First-principles data

Crystal  Symmetry  Case  Method  Result
K2ZnGe2O6  C2221  In substituting for Zn, 1 in 4  DFT (PBEsol)  substitution energy 1.38 eV
(11$\bar{2}$0)-oriented TaCu$_{2}$ surface  P6/mmm  4.2 Å thick film  hybrid DFT (HSE06)  computed band gap 0.00 eV